Computed values

We ran r2SCAN+SOC on Ni2GeS4 [Fd-3m] and found that its average DOS within approximately ±0.4 eV of the Fermi level is 0.701 states/eV per atom.
We ran MGGAC on Ir2AlInO8 [P-1] and found that its average DOS within approximately ±0.4 eV of the Fermi level is 0.382 states/eV per atom.
We ran PBEsol on Sc3Pd2Cu [P-3m1] (on the lattice of Sc3Au2Cu) and found that its average DOS within approximately ±0.4 eV of the Fermi level is 0.772 states/eV per atom, its polycrystalline shear modulus in the Voigt-Reuss-Hill approximation is 34.39 GPa, its Young's modulus E in the Hill approximation is 91.33 GPa, its C11 is 137.7 GPa, its C12 is 66.53 GPa and its C13 is 62.16 GPa.
When MoAsP [Pca21] is calculated with MS0, the average DOS within approximately ±0.4 eV of the Fermi level is 0.212 states/eV per atom.
We ran HSE06+D3(BJ) on Pt4S5Te3 [Pm] (+4.5% shear strain between [100] and [010]) and found that its average DOS within approximately ±0.4 eV of the Fermi level is 0.140 states/eV per atom.
We ran r2SCAN+rVV10 on CeY3Rh4P4 [C2] (-1% biaxial strain in the (001) plane) (remark: doubtful: the average over energy may be far from the value at the Fermi level itself, and can even change the other way) and found that its average DOS within approximately ±0.4 eV of the Fermi level is 0.825 states/eV per atom.
When Ti2W2CoAl7 [Imm2] is calculated with MS0, the average DOS within approximately ±0.4 eV of the Fermi level is 0.687 states/eV per atom.
When CoPtIr2Ge2Si6 [Pm] (-2% biaxial strain in the (001) plane) is calculated with r2SCAN+SOC, the average DOS within approximately ±0.4 eV of the Fermi level is 0.270 states/eV per atom, the E_strained − E_unstrained is 5.511 meV per atom and the mean in-plane stress (negative in compression) is -2.974 GPa.
We ran r2SCAN on Ba2FeO5 [I4mm] (spins up-up-down) (remark: doubtful: the cells may be in different spin or electronic states, so their differences needn't come from the stated change) and found that its average DOS within approximately ±0.4 eV of the Fermi level is 0.503 states/eV per atom, its DOS spin polarization near E_F is 16.64 %, its maximum spin magnetic moment on a single atom is 2.139 Bohr magnetons and its total energy with respect to the ferromagnetically initialised state is -0.022 meV per Fe atom.
When LaYIr2Zn [Pmmn] (at 1.5 GPa) is calculated with BEEF-vdW, the average DOS within approximately ±0.4 eV of the Fermi level is 0.585 states/eV per atom.
When Ti2Pt3S3Se7 [P3m1] (at 3 GPa) is calculated with GFN1-xTB (tight binding), the average DOS within approximately ±0.4 eV of the Fermi level is 0.952 states/eV per atom.
We ran rVV10 on TaNbPt2Se6Te2 [P3m1] and found that its average DOS within approximately ±0.4 eV of the Fermi level is 0.402 states/eV per atom.
When MnFe8Pt3 [Pmmm] is calculated with HSE06 (remark: not the ground state; doubtful: it relaxed to a cell whose proportions differ from the given one's by over 8%), the average DOS within approximately ±0.4 eV of the Fermi level is 0.300 states/eV per atom, the DOS spin polarization near E_F is -32.05 % and the maximum spin magnetic moment on a single atom is 4.080 Bohr magnetons.
We ran r2SCAN on SnSi6C2Ge5 [R3m] (at 6 GPa) and found that its average DOS within approximately ±0.4 eV of the Fermi level is 0.064 states/eV per atom.
When BaCrS2O8 [R-3] is calculated with r2SCAN, the average DOS within approximately ±0.4 eV of the Fermi level is 0.233 states/eV per atom, the DOS spin polarization near E_F is 100 % and the maximum spin magnetic moment on a single atom is 3.762 Bohr magnetons.
We ran BEEF-vdW on WCu3 [I4/mmm] and found that its average DOS within approximately ±0.4 eV of the Fermi level is 0.676 states/eV per atom.
When Rh4NiPtAl6 [C2/m] is calculated with SOGGA11, the average DOS within approximately ±0.4 eV of the Fermi level is 0.340 states/eV per atom.
When CoPt3Al12 [P4/mmm] is calculated with TM, the average DOS within approximately ±0.4 eV of the Fermi level is 0.409 states/eV per atom.
We ran vdW-DF3-opt2 on Zr2WReS8 [Pmm2] (+3% shear strain between [100] and [001]) and found that its average DOS within approximately ±0.4 eV of the Fermi level is 0.431 states/eV per atom, its E_strained − E_unstrained is 2.299 meV per atom and its shear stress is 1.278 GPa.
When Pb4Ge7C5 [Pm] (at 10 GPa) is calculated with PBEsol, the average DOS within approximately ±0.4 eV of the Fermi level is 0.269 states/eV per atom.
When Sn2Pt3S5Se5 [P3m1] (at 8 GPa) is calculated with vdW-DF3-opt2, the average DOS within approximately ±0.4 eV of the Fermi level is 0.190 states/eV per atom.
When La4ZnCd2HgSi4 [C2] (at 6 GPa) is calculated with BLYP, the average DOS within approximately ±0.4 eV of the Fermi level is 0.624 states/eV per atom.
When La2PdPtGa2N2 [P21/m] is calculated with SCAN+rVV10, the average DOS within approximately ±0.4 eV of the Fermi level is 0.315 states/eV per atom.
When Cr3Te4 [R-3] is calculated with rSCAN, the average DOS within approximately ±0.4 eV of the Fermi level is 0.565 states/eV per atom.